{"compound": "Mn2Fe2PdNi", "space_group": "Amm2, orthorhombic", "method": "DFT (PBEsol)", "remark": "doubtful", "lattice constant a [Å]": 3.581, "lattice constant b [Å]": 3.570, "lattice parameter c [Å]": 10.74, "theoretical density [g/cc]": 9.352, "mean nearest-neighbour distance [Å]": 2.450, "average nearest-neighbor distance around Pd (CN = 12) [Å]": 2.560}
{"compound": "Cd5ZnS2Se4", "space_group": "Cm, monoclinic", "system": "Sb_Se (site 3 of 4), 1 in 12", "method": "PET-OMat-S (machine-learned potential)", "ΔE_sub [eV]": 2.11}
{"compound": "Mn6Co5Ni", "space_group": "Immm, orthorhombic", "system": "V_Mn[0] (next to 6 Co and 2 Ni), 24-atom cell", "method": "PBEsol+DMFT", "largest screened d-shell local moment in the paramagnetic phase [Bohr magnetons]": 3.388, "max. d-shell μ_inst [Bohr magnetons]": 3.583}
{"compound": "(100) copper germanium sulfide surface", "space_group": "Imm2, orthorhombic", "system": "9.4 Å film", "method": "DFT (r2SCAN)", "surface energy per unit area [J/m^2]": 0.40}
{"compound": "CrAl3", "system": "(0001)-oriented film, about 9 Å thick, with Zn for the outermost Al", "method": "hybrid DFT (HSE06)", "electron work function [eV]": 4.35}
{"compound": "W3Ru", "space_group": "Pm-3n, cubic", "system": "vanadium at the W position, 1 in 24", "method": "DFT (PBEsol)", "density of states within about 0.4 eV of the Fermi energy [states/eV per atom]": 0.940}
{"compound": "Mg2Nb2O7", "space_group": "P-1, triclinic", "system": "Nb_i[0], 44-atom cell", "method": "hybrid DFT (HSE06)", "maximum displacement of a host atom from its unrelaxed position [Å]": 0.469}
{"compound": "CsTiTe2", "space_group": "C2/c", "method": "SevenNet-0 (machine-learned potential)", "average volume per atom [Å^3/atom]": 43.8}
{"compound": "SrAgCrSe3", "space_group": "P21/m", "method": "hybrid DFT (HSE06)", "enthalpy of formation [eV/atom]": -1.08}
{"compound": "Mg2PtAg3O6", "space_group": "C2/m, monoclinic", "method": "MACE-MPA-0 (machine-learned potential)", "average volume per atom [Å^3/atom]": 13.0}
{"compound": "Sn4GeS4Se", "space_group": "Cm, monoclinic", "system": "Ge_i[0], 30-atom cell, from the pure elements", "method": "hybrid DFT (HSE06)", "remark": "doubtful: it includes the strain energy of another functional's geometry", "E_form [eV]": 2.49}
{"compound": "(100) AgIn4 surface", "space_group": "I4/m, tetragonal", "system": "6.9 Å film", "method": "hybrid DFT (HSE06)", "calculated Eg [eV]": 0.00}
{"compound": "Zr2GaSb3", "space_group": "P-4m2", "method": "hybrid DFT (HSE06)", "density of states within about 0.4 eV of the Fermi energy [states/eV per atom]": 0.288}
{"compound": "(100) Mg4Sn3 surface", "space_group": "Immm, orthorhombic", "system": "8.1 Å film", "method": "r2SCAN+SOC", "remark": "doubtful: it includes the strain energy of another functional's geometry", "surface energy per unit area [J/m^2]": 0.62}
{"compound": "(11-20) Ga3AlAs4 surface", "space_group": "P3m1, trigonal", "system": "4.0 Å film", "method": "DFT (PBEsol)", "calculated Eg [eV]": 1.81, "experiment": "Ga0.75Al0.25As (alloy, F-43m): band gap = 1.81 eV (film, 300 K, direct, reflectivity)"}
{"compound": "(001) Sc5S2 surface", "space_group": "C2/c, monoclinic", "system": "15.5 Å film", "method": "DFT (r2SCAN)", "calculated Eg [eV]": 0.00}